[r²SCAN+rVV10] Pb3S2I2 [R-3m]: density ρ = 6.89 g cm⁻³, energy above the lowest-energy combination of other phases = 17 meV per atom, cohesive energy per atom = 3.31 eV per atom